Simulation summary

crystal & space group & case & theory & result \\
\hline
ScHfGe4 & Amm2 & (010) surface, 7.6 Å film & DFT-HSE06 & calculated band gap 0.00 eV \\
Nb2CN (11-20) surface & No. 194 & 6.2 Å thick & SevenNet-0 (machine-learned potential) & specific surface energy 1.91 J/m2 \\